| Crystal | Case | Functional | Remark | Vertical photoionisation energy for hole release from charge state +2 [eV] |
|---|---|---|---|---|
| monoclinic HfO2 | Hf-site Co (Co_Hf), net magnetization 3 μB (q = +2), 2 μB (q = +1), metastable geometry for q = +2 | DFT-HSE06 | the same atoms are lower as another defect; the spin is unsure; the host also self-traps holes; such energies were too low in their lab check | 1.39 |